Computed values

We ran PET-OMat-S (machine-learned potential) on GeBiSbSe4 (R3m, No. 160) (remark: doubtful: it relaxed to a cell whose proportions differ from the given one's by over 8%) and found that its average volume per atom is 25.8 Å³/atom.

We ran GGA-PBEsol on HfZrN2 (P4/mmm, No. 123) (+1% uniaxial strain along [100]) and found that its average volume per atom is 11.6 Å³/atom.